First-principles data

Q: What does r²SCAN give for a (116)-oriented tetragonal tantalum monocarbide surface in #139 (remark: perhaps lowered by a distortion)?
A: The surface energy is 0.97 J/m^2.
In experiments on TaC (phase not stated), the mean surface energy is 1.29 J/m² (1373 K).

Task: estimate the r²SCAN+U result for the (001) surface of CuReO4 in P21/c.
Answer: surface energy 0.12 J/m^2

Task: estimate the r²SCAN result for the (10-11) surface of V12Co8ZnSi3 in R-3m.
Answer: surface energy 2.57 J/m^2

Task: estimate the PBEsol result for a (0001)-oriented trigonal Al<sub>2</sub>Ga<sub>7</sub>Ir<sub>2</sub>Co<sub>6</sub> surface in #164 (no spin).
Answer: surface energy 1.20 J/m^2

Task: estimate the r²SCAN+rVV10 result for the (51-5) surface of Bi3Mn2SbS8 in Cm.
Answer: surface energy 0.52 J/m^2

Task: estimate the r²SCAN+rVV10 result for a (11-20)-oriented rhombohedral AlCdSbS surface in #160.
Answer: surface energy 0.59 J/m^2

Q: What does r²SCAN give for a (110)-oriented orthorhombic ordered Ba<sub>0.5</sub>Ca<sub>0.5</sub>H<sub>2</sub> surface in #62 (remark: perhaps lowered by a distortion)?
A: The surface energy is 0.39 J/m^2.

Q: What does r²SCAN give for a (001)-oriented monoclinic CaSrBaLi<sub>4</sub>Si<sub>2</sub>N<sub>6</sub> surface in #5?
A: The surface energy is 0.86 J/m^2.

Q: What does r²SCAN+rVV10 give for the (551) surface of In2SiF6 in Fm-3m?
A: The surface energy is 0.19 J/m^2.

Task: estimate the r²SCAN+rVV10 result for a (001)-oriented monoclinic Cd<sub>7</sub>Sb<sub>2</sub>Te<sub>4</sub> surface in #15 (remark: perhaps lowered by a distortion).
Answer: surface energy 0.44 J/m^2

Task: estimate the r²SCAN result for a (312)-oriented tetragonal Sn<sub>2</sub>AlCuAs<sub>4</sub> surface in #121.
Answer: surface energy 0.79 J/m^2

Task: estimate the r²SCAN result for a (101)-oriented orthorhombic In<sub>5</sub>Zn<sub>3</sub>Sr<sub>2</sub> surface in #72.
Answer: surface energy 0.70 J/m^2

Q: What does r²SCAN give for a (131)-oriented orthorhombic Zr<sub>3</sub>As surface in #63?
A: The surface energy is 1.79 J/m^2.

Task: estimate the r²SCAN+rVV10 result for a (11-2)-oriented monoclinic Ba<sub>4</sub>As<sub>2</sub>Te surface in #9 (remark: may be polar).
Answer: surface energy 0.66 J/m^2

Q: What does r²SCAN give for a (010)-oriented monoclinic Ti<sub>2</sub>ZnO<sub>4</sub>F<sub>2</sub> surface in #5?
A: The surface energy is 0.76 J/m^2.

Q: What does r²SCAN+rVV10 give for a (110)-oriented cubic BiGa<sub>15</sub>Sb<sub>16</sub> surface in #217?
A: The surface energy is 0.55 J/m^2.

Task: estimate the r²SCAN+rVV10 result for the (0001) surface of W2Te3Se in P63/mmc.
Answer: surface energy 0.19 J/m^2

Task: estimate the r²SCAN+rVV10 result for the (201) surface of Ba2BeIn2Se6 in Cc.
Answer: surface energy 0.39 J/m^2

Q: What does r²SCAN+rVV10 give for a (121)-oriented orthorhombic ordered In<sub>0.5</sub>Ga<sub>0.5</sub>I<sub>2</sub> surface in #52?
A: The surface energy is 0.17 J/m^2.

Q: What does r²SCAN+rVV10 give for a (1-11)-oriented triclinic Al<sub>16</sub>Zn<sub>8</sub>Li<sub>16</sub>Se<sub>37</sub>S<sub>2</sub> surface in #1?
A: The surface energy is 0.68 J/m^2.

Task: estimate the r²SCAN result for the (100) surface of CaTeF6 in Fm-3m.
Answer: surface energy 0.23 J/m^2

Task: estimate the r²SCAN+rVV10 result for a (001)-oriented monoclinic Th<sub>3</sub>Ba<sub>2</sub>Na<sub>3</sub>F<sub>18</sub> surface in #8.
Answer: surface energy 0.56 J/m^2

Task: estimate the r²SCAN+rVV10 result for a (102)-oriented orthorhombic PaOI<sub>3</sub> surface in #62.
Answer: surface energy 0.12 J/m^2

Task: estimate the r²SCAN result for a (10-3)-oriented monoclinic Be<sub>3</sub>GePN<sub>5</sub> surface in #5.
Answer: surface energy 2.59 J/m^2